First-principles data

Sr3HfSnO7 (I4mm, #107) (biaxial ε∥ = +1.5%, (001) plane) was studied in DFT-PBEsol, where its electron band mass equals 0.44 m_e.
YLuO3 (P3m1, #156) (biaxial ε∥ = -1%, (0001) plane) was studied in SCAN (remark: doubtful), where its electron band mass equals 0.52 m_e.
ordered Mg0.125Cd0.125Zn0.75O (Cm, #8) (biaxial ε∥ = +1%, (001) plane) was studied in DFT-PBEsol, where its electron band mass equals 0.14 m_e.
Within DFT-PBE, ordered GeS0.25Se0.75 (Pm, #6) (+1% [010] uniaxial strain) is found to have an electron band mass of 0.24 m_e.
A free-standing 2D crystal of PtSe2 (at the lattice parameters of HfSe2) was studied in DFT-PBE, where its electron band mass equals 0.29 m_e.
Within r2SCAN+D3(BJ), ordered AlTe0.25Se0.375S0.375 (Cm, #8) (biaxial ε∥ = -0.75%, (100) plane) is found to have an electron band mass of 0.49 m_e.
A free-standing 2D crystal of GeSn2S3Se3 was studied in DFT-PBE, where its electron band mass equals 0.33 m_e.
defect chalcopyrite HgGa2Se4 (+1.5% [001] uniaxial strain) was studied in DFT-PBEsol, where its electron band mass equals 0.10 m_e.
ordered Sc0.5Ga0.5BN2 (P-42m, #111) was studied in DFT-PBE, where its electron band mass equals 1.09 m_e.
Na2Hf3Cl8 (R3m, #160) was studied in DFT-PBEsol, where its electron band mass equals 0.90 m_e.
ordered CuIn0.5Ga0.5O2 (Pnnm, #58) (biaxial ε∥ = +1%, (100) plane) was studied in DFT-PBE, where its electron band mass equals 0.44 m_e.
Within GFN1-xTB (tight binding), ordered Ge0.125Si0.875C (P3m1, #156) is found to have an electron band mass of 0.55 m_e.